- orthorhombic Zn2CuY2 in #71: r²SCAN C_abs/V of a small sphere in water (400–700 nm) 27 μm²/μm³, C_abs/V of a small sphere in water (700–1350 nm) 5.1 μm²/μm³
- NaSi6 in Cmcm: r²SCAN C_abs/V of a small sphere in water (400–700 nm) 5.6 μm²/μm³, C_abs/V of a small sphere in water (700–1350 nm) 9.4 μm²/μm³
- orthorhombic GaZnAu5 in #63: r²SCAN C_abs/V of a small sphere in water (400–700 nm) 18 μm²/μm³, C_abs/V of a small sphere in water (700–1350 nm) 3.3 μm²/μm³
- ScZn2Al2 in I4/mmm: r²SCAN C_abs/V of a small sphere in water (400–700 nm) 11 μm²/μm³, C_abs/V of a small sphere in water (700–1350 nm) 4.0 μm²/μm³